Simulation summary

1. MgNb3Ir2NiIn2 in Amm2, orthorhombic, using the MgZr3Ir2NiIn2 cell parameters: DFT-r2SCAN density of states N(E) averaged over approximately EF ± 0.2 eV 0.674 states/eV per atom
2. A15 V3Pt, uniaxial [111] strain of -1%: MACE-MPA-0 (machine-learned potential) strain energy 0.944 meV per atom, longitudinal stress in uniaxial tension (+) or compression (−) -2.173 GPa
3. SrTiV2O8 in P-3m1, +3.6% biaxial strain in the (11-20) plane: DFT-PBEsol (remark: doubtful) orientationally averaged effective hole mass (harmonic average) 2.095 m_0
4. Rh3Cu2 in R-3m, rhombohedral: r2SCAN+SOC cell volume per atom 13.0 Å^3/atom